crystal, space group, case, method, remark, result
bcc W(110)/O/bcc W(110) junction with 3.5 O atoms per nm², -, "bottom-up layer sequence, 0° between close-packed rows", PBEsol + Landauer transport, the same calculation in r2SCAN missed its lab check on sharp joins of pure metals; an idealized interface, "resistance–area product (RA) 0.526 fΩ m²; ⟨R⟩, average electron reflection probability 31.9 %; ballistic Landauer conductance per unit area 0.6063 ×10¹⁵ S/m²"
Mg on Zn's site near the interface of amorphous HfO2 on amorphous InGaZn4O7, -, 2.3 Å into the amorphous InGaZn4O7 from interface 1, TASK, one site in one model; shallow levels aren't counted, most stable charge state over the full E_F range of the a-InGaZn4O7 bandgap 0.00 e
the reaction Al(CH3CH(CH2)CH3)(acac)* → Al(CH3CH(CH2)CH3)* + acac* on Al/Co-terminated CoAl(110), -, acac: acetylacetonate, RPBE//rev-vdW-DF2, this method puts whole depositions too far uphill; the program warned about an electronic state, ΔE_r (each adsorbed species calculated separately) 0.37 eV
formation of the WF4⁺/NH2⁻ ion pair in electron collisions with free WF4(NH2) molecules, -, -, ωB97M-V//ωB97X-D3(BJ), not checked against measurements, 0 K thermochemical threshold energy 11.95 eV
amorphous In-Ga-Zn oxide (In:Ga:Zn = 3:2:1), -, "O atom (bonded to 2 In and 1 Ga; 3.35 Å from the defect) at an O vacancy (charge 0; the missing O was bonded to 2 In and 1 Ga; nearest metals In at 1.8 Å, In at 2.3 Å, Ga at 2.6 Å, Ga at 3.0 Å and Ga at 3.3 Å)", LAK on r2SCAN geometries, such values missed their lab check; a learned potential made the glass; it may ionize in a larger cell, ¹⁷O NMR quadrupolar coupling parameter C_Q 5.25 MHz
alpha-alumina, R-3c, "Ag_Al defect, most stable configuration of each charge state", DD-r2SCAN, not checked against measurements, (0/-) CTL above the VBM 3.87 eV; pressure coefficient of the (0/-1) transition level relative to the valence band maximum 17 meV/GPa; d[E_C − ε(0/-1)]/dP 33 meV/GPa
"Sc-substituted GaN in the layered hexagonal phase, kept flat, with Sc at 8.33% cation-site occupancy", -, "on a wurtzite-phase (0001) template at 0% epitaxial strain, single quasirandom Ga44Sc4N48 supercell", DFT (r2SCAN), not checked against measurements, "energy difference from the wurtzite film, E − E_film(wurtzite) 507.8 meV per formula unit"
adsorbed SF4 on the clean (001) surface of C54-TiSi2, -, "coverage 0.64 per nm², reacted: split into S (on Si and Ti), 3 × F (on Ti) and F (on Si and Ti), 4 S-F bonds opened", r2SCAN+rVV10, "the thin slab distorts; the surface is metastable, as it has a lower form", Σq_Bader over the original adsorbate atoms -4.21 e; Φ(with adsorbate) − Φ(without adsorbate) 0.95 eV
ZnO (zinc oxide), -, "Er_Zn defect, [defect] = 1×10²⁰ cm⁻³, q = +1, ignoring scattering from mobile carriers", r2SCAN + T-matrix and Boltzmann transport, this method missed its lab check on dopants that give free carriers; the defect's scattering is probably a little low, mean phonon-defect scattering rate τ⁻¹ at a frequency of 1.5 THz 93 ns⁻¹; mean phonon-defect scattering rate τ⁻¹ at a frequency of 2 THz 77 ns⁻¹; mean phonon-defect scattering rate τ⁻¹ at a frequency of 3 THz 45 ns⁻¹; mean phonon-defect scattering rate τ⁻¹ at a frequency of 4 THz 29 ns⁻¹
fluorinated (-111) facet of m-ZrO2 carrying 18.0 F per square nanometre, -, "reaction ZrI2* + 2 F* → Zr vacancy + ZrF2I2(g) at a top Zr atom (originally bonded to already come out onto the surface, 6.4 Å from its site, and has 6 F), rebuilt surface structure, A_cell = 1.33 nm²", r2SCAN+rVV10, "not checked against measurements; a state may be metastable; the surface has many rebuilt forms, and lower ones may exist; the surface is metastable, as it has a lower form", energy change on desorption of the etch product 2.44 eV
"Hf0.5Zr0.5O2, polar orthorhombic phase (Pca21)", -, "coherently strained (101) film, +1% biaxial, disorder represented by one Hf16Zr16O64 quasirandom cell, single ferroelectric domain, 1-axis long, 3-axis parallel to the fluorite-referenced polarization", DFT (r2SCAN), not checked against measurements, C11 343 GPa; C22 402 GPa; C33 391 GPa; C23 125 GPa; C13 96 GPa; C12 123 GPa
non-crystalline In–Ga–Zn oxide with [In]:[Ga]:[Zn] = 3:1:2, -, "Ga atom (bonded to 4 O; 3.08 Å from the defect) at interstitial H (charge +1; as a hydroxyl; nearest metals Zn at 2.5 Å, Ga at 2.5 Å, In at 2.6 Å, In at 2.8 Å and In at 2.9 Å)", HSE06 on r2SCAN geometries, such values missed their lab check; a learned potential made the glass, C_Q (e²qQ/h) of ⁷¹Ga 12.3 MHz
non-crystalline In–Ga–Zn oxide with [In]:[Ga]:[Zn] = 2:1:2, -, "O atom (bonded to 3 In; 3.63 Å from the defect) at an O vacancy holding two H (charge 0; as two H on metals; the missing O was bonded to 1 In, 1 Ga and 2 Zn; nearest metals Zn at 2.0 Å, Zn at 2.0 Å, Ga at 2.5 Å, In at 2.8 Å and Zn at 3.1 Å)", LAK on r2SCAN geometries, such values missed their lab check; a learned potential made the glass; includes a lasting rearrangement of the glass, ¹⁷O NMR quadrupolar coupling parameter C_Q 4.35 MHz
InBr + H⁻ channel of DEA to gaseous InHBr, -, -, r2SCAN-D4//ωB97X-D3(BJ), not checked against measurements, 0 K thermochemical threshold energy 0.27 eV
ionizing collision of an electron with a free SnH(NH2) molecule producing Sn(NH2) + H⁺ + 2e, -, -, PBE0-D3(BJ)//ωB97X-D3(BJ), not checked against measurements, 0 K thermochemical threshold energy 16.24 eV
a-HfO2 (6.7 OH/nm²), -, "reaction O-H* + WCl5 → O-WCl4* + HCl, 1.19 nm² of surface per supercell", r2SCAN+rVV10, this method missed its lab check on barriers; a higher saddle may lie on the way; includes a rearrangement of the surface; one patch of a glass that a learned potential made; other bonds change too; the saddle may be that of another motion, "E_TS − E_IS, with the adsorbed state as initial state (IS) 1.00 eV"